CeCrN2 (space group Pnma) by PBEsol -> E_form -1.2 eV/atom
UN2 (space group Fm-3m) by r²SCAN -> E_form -1.6 eV/atom